First-principles data

PBEsol ΔSCF on HSE06 geometries predicts that an Al atom (bonded to 4 N at 1.87 to 1.91 Å; 2.3 Å from the defect's centre; 0.9 Å into the Al0.25Ga0.75N from the interface at the N face (000-1) of GaN) at interstitial H (charge +1; 2.3 Å into the Al0.25Ga0.75N from the interface at the N face (000-1) of GaN) in a stack of pseudomorphic Al0.25Ga0.75N on GaN(0001) (remark: atoms' shifts narrowly missed their lab check; one small model of the interface; the alloy is an ordered stand-in; the frozen core made Al's shifts 12% off in test molecules) has a ΔBE (Al 2p, same atom, with defect minus without) of 0.34 eV, an Al 2p initial-state shift referenced to the same atom without the defect of 0.32 eV and a final-state contribution to the Al 2p core-level shift relative to the same atom without the defect of 0.02 eV. r²SCAN ΔSCF on HSE06 geometries gives an Al atom (bonded to 3 N at 1.85 to 1.89 Å; 2.0 Å from the defect's centre; 5.8 Å into the Al0.25Ga0.75N from the interface at the metal face (0001) of Al0.25Ga0.75N) at an N vacancy (charge +1; 5.8 Å into the Al0.25Ga0.75N from the interface at the N face (000-1) of Al0.25Ga0.75N) in a stack of slab of Al0.25Ga0.75N with Si3N4-covered polar faces (remark: atoms' shifts narrowly missed their lab check; one small model of the interface; the frozen core made Al's shifts 12% off in test molecules) a ΔBE (Al 2p, same atom, with defect minus without) of 0.56 eV. r²SCAN ΔSCF gives Al on C's site in 4H-SiC (space group P63mc) (4H polytype, charge -1, on the C site with 4 Si at 1.89 Å, atom: Al with 4 Si at 2.17 to 2.18 Å, part of the defect) (remark: such values missed their lab check, which had only other elements; metastable, as the same atoms form a lower defect) an Al 2p core-level shift with respect to Al_Si in the -1 charge state of -3.19 eV, an initial-state term of ΔEB(Al 2p) (reference: Al on the Si site, defect charge -1) of -2.54 eV and a final-state contribution to the Al 2p core-level shift relative to Al on the Si site in charge state -1 of -0.65 eV. HSE06 ΔSCF gives an Al atom (bonded to 1 H at 1.66 Å and 5 O at 1.80 to 2.01 Å; bonded to the added H; 3.6 Å into the amorphous Al2O3 from the interface at the N face (000-1) of GaN) at interstitial H (charge -1; 3.2 Å into the amorphous Al2O3 from the interface at the N face (000-1) of GaN) in a stack of Al2O3 film on the GaN(0001) substrate (remark: atoms' shifts narrowly missed their lab check; one small model of the interface; the glass has partly ordered; includes a wider rearrangement of the stack; the frozen core made Al's shifts 12% off in test molecules) an Al 2p chemical shift from the average binding energy in the bulk-like region of the amorphous Al2O3 in the absence of the defect of -1.14 eV. r²SCAN ΔSCF on HSE06 geometries gives an Al atom (bonded to 4 O at 1.70 to 1.94 Å; 3.1 Å from the defect's centre; 0.3 Å into the amorphous InGaZn4O7 from the interface) at an O vacancy (charge +2; 1.0 Å into the amorphous InGaZn4O7 from the interface) in a stack of amorphous Al2O3 on amorphous InGaZn4O7 (remark: atoms' shifts narrowly missed their lab check; one small model of the interface; includes a wider rearrangement of the stack; the frozen core made Al's shifts 12% off in test molecules) a ΔBE (Al 2p, same atom, with defect minus without) of 0.42 eV. r²SCAN ΔSCF predicts that an Al atom (bonded to 3 O at 1.72 to 1.77 Å and 1 C at 1.89 Å; bonded to the added C; 2.8 Å into the amorphous Al2O3 from the electrode's outer plane) at C on O's site (0.9 Å outside the electrode's outer plane) in a stack of Mo(110)/amorphous Al2O3/Mo(110) with an excess of 6.2 O atoms nm⁻² (remark: atoms' shifts narrowly missed their lab check; one small model of the interface; the stack has a lower, rebuilt form; includes a wider rearrangement of the stack; atoms move off their sites; the frozen core made Al's shifts 12% off in test molecules) has a ΔBE (Al 2p, same atom, with defect minus without) of -1.04 eV. r²SCAN ΔSCF predicts that an Al atom (bonded to 3 O at 1.85 to 1.90 Å and 1 Ta at 2.71 Å; 2.4 Å into the amorphous Al2O3 from the electrode's outer plane) in a stack of amorphous Al2O3 capacitor with TaN(001) electrodes (remark: atoms' shifts narrowly missed their lab check; one small model of the interface; the stack has a lower, rebuilt form; the shift's zero is unsure by a few tenths of an eV; the frozen core made Al's shifts 12% off in test molecules) has an Al 2p binding energy shift relative to the average in amorphous Al2O3 at 3 to 5.5 Å from the metal of -1.43 eV. HSE06 ΔSCF on r²SCAN geometries predicts that a Sc_Al center in aluminum arsenide (AlAs) (charge 0, atom: Al with 4 As at 2.45 to 2.46 Å, 4.1 Å from the defect) (remark: such values missed their lab check, which had only other elements; one k-point can split like atoms by about 0.3 eV) has an Al 2p core-electron binding energy shift (ΔCEBE) relative to the pristine lattice of 0.01 eV. HSE06 ΔSCF on r²SCAN geometries gives the Al_Sc-F_O associate in cubic scandium oxide (space group Ia-3, #206) (charge -1, on the Sc site with 6 O at 2.12 Å, atom: Al with 5 O at 1.87 to 1.97 Å and 1 F at 1.94 Å, part of the defect) (remark: such values missed their lab check, which had only other elements) an Al 2p core-level shift with respect to Al_Sc in the 0 charge state of -0.06 eV. PBEsol ΔSCF on HSE06 geometries gives an Al atom (bonded to 1 O at 1.80 Å and 3 N at 1.85 to 1.88 Å; bonded to the added O; 1.5 Å into the Al0.25Ga0.75N from the interface at the N face (000-1) of Al0.25Ga0.75N) at an N dangling bond (backed by two Ga and one Al) with O in place of the N (charge 0; 1.1 Å into the Al0.25Ga0.75N from the interface at the N face (000-1) of Al0.25Ga0.75N) in a stack of slab of Al0.25Ga0.75N with SiO2-covered polar faces (remark: atoms' shifts narrowly missed their lab check; one small model of the interface; the frozen core made Al's shifts 12% off in test molecules) an Al 2p binding energy minus its average over interior sites of the Al0.25Ga0.75N without the defect of 0.14 eV, an initial-state term of the Al 2p XPS chemical shift, measured from the mean peak position within the Al0.25Ga0.75N layer of the defect-free model of -0.07 eV and an Al 2p final-state shift vs. the average peak position in the interior of the pristine Al0.25Ga0.75N of 0.21 eV. HSE06 ΔSCF gives an Al atom (bonded to 4 O at 1.79 to 1.91 Å and 1 Cl at 2.32 Å; bonded to the added Cl; 2.1 Å into the amorphous Al2O3 from the interface) at an As dangling bond (backed by two Ga) with added Cl (charge 0; 0.5 Å into the GaAs from the interface) in a stack of Al2O3 on GaAs(001) with As termination (remark: atoms' shifts narrowly missed their lab check; one small model of the interface; the passivant doesn't stay bonded at the defect; the defect has rebonded away from its first site; the frozen core made Al's shifts 12% off in test molecules) a ΔBE (Al 2p, same atom, with defect minus without) of -0.27 eV. PBEsol ΔSCF on r²SCAN geometries predicts that a Fe_i center in alpha-alumina (charge +2, atom: Al with 6 O at 1.83 to 1.98 Å and 1 Fe at 2.22 Å, 2.2 Å from the defect) (remark: such values missed their lab check, which had only other elements; the ground state's spin is unsure) has an Al 2p core-electron binding energy shift (ΔCEBE) relative to the pristine lattice of 0.75 eV. PBEsol ΔSCF on r²SCAN geometries gives the N_O-V_O associate in rhombohedral perovskite lanthanum aluminate (charge -1, atom: Al with 1 N at 1.89 Å and 4 O at 1.89 to 1.92 Å, 1.9 Å from the defect) (remark: such values missed their lab check, which had only other elements) an Al 2p core-electron binding energy shift (ΔCEBE) relative to the pristine lattice of -0.85 eV. HSE06 ΔSCF gives an Al atom (bonded to 3 O at 1.74 to 1.82 Å and 2 Al at 2.54 to 2.84 Å; 1.5 Å from the defect's centre; 4.3 Å into the amorphous Al2O3 from the interface) at an O vacancy (charge 0; 3.7 Å into the amorphous Al2O3 from the interface) in a stack of amorphous Al2O3 on amorphous SiO2 (remark: atoms' shifts narrowly missed their lab check; one small model of the interface; the frozen core made Al's shifts 12% off in test molecules) a ΔBE (Al 2p, same atom, with defect minus without) of -0.61 eV. r²SCAN ΔSCF predicts that the C_N-Y_Al associate in aluminum nitride (AlN) (charge +3, atom: Al with 4 N at 1.81 to 2.28 Å and 1 C at 1.99 Å, 2.0 Å from the defect) (remark: such values missed their lab check, which had only other elements; an unsure alignment) has an Al 2p core-electron binding energy shift (ΔCEBE) relative to the pristine lattice of 1.65 eV and an Al 2p BE shift due to initial-state effects, relative to the perfect lattice of 1.80 eV. r²SCAN ΔSCF on HSE06 geometries gives an Al atom (bonded to 4 O at 1.74 to 1.83 Å; 2.9 Å from the defect's centre; 1.7 Å into the amorphous Al2O3 from the interface) at an O vacancy (charge +2; 0.9 Å into the amorphous Al2O3 from the interface) in a stack of amorphous Al2O3 capped with amorphous ZrO2 (remark: atoms' shifts narrowly missed their lab check; one small model of the interface; includes a wider rearrangement of the stack; atoms move off their sites; the frozen core made Al's shifts 12% off in test molecules) a ΔBE (Al 2p, same atom, with defect minus without) of 0.47 eV.